First-principles data

| Crystal | Case | Functional | Remark | Stable charge with the Fermi level at the VBM of 3C-SiC [e] | Stable charge with the Fermi level at the CBM of 3C-SiC [e] |
|---|---|---|---|---|---|
| C_2O≡Si• near the interface of SiO2 on 3C-SiC(001) | 0.8 Å into the 3C-SiC from interface 1 | r²SCAN | one site in one model; shallow levels aren't counted | 1 | 0.00 |